DFT results

At the HSE06 level, the (11-20) surface of VCo2NiSi5 (P3m1) (5.6 Å film) (remark: doubtful: it includes the strain energy of another functional's geometry) shows a surface energy per unit area of 2.14 J/m2.
According to r²SCAN+SOC, neutral Al on the C site (next to 6 Ti) in trigonal Al2WTi3C2 (P3m1, #156) (relative to the pure elements, supercell of 32 atoms) has a formation energy E_f of 6.74 eV.
At the HSE06 level, monoclinic SrBa5S5O (Cm, #8) shows an atomic volume of 30.4 Å3/atom.
At the r²SCAN+rVV10+SOC level, As substituting for Ge in trigonal GeSb4Se4 (P-3m1, #164) (1 out of 4) (remark: doubtful: it includes the strain energy of another functional's geometry) shows a ΔE_sub of 1.09 eV.